First-principles data

We ran derived from HSE06, and from the study of doping limits (r2SCAN, against HSE06's band edges) on monoclinic LiBaB3S6 in Cc, #9 and found that its doping-limit window width is 1.50 eV.

We ran derived from HSE06, and from the study of doping limits (r2SCAN+rVV10, against HSE06's band edges) on Sb2TeSe2 in R-3m and found that its doping-limit window width is 0.52 eV.

We ran derived from HSE06, and from the study of doping limits (r2SCAN+rVV10, against HSE06's band edges) on tetragonal ordered GaSb0.5P0.5 in I-42d, #122 and found that its doping-limit window width is 2.35 eV.

We ran derived from HSE06, and from the study of doping limits (r2SCAN, against HSE06's band edges) on tetragonal Ba7SrTi8O24 in I4mm, #107 and found that its doping-limit window width is 3.35 eV.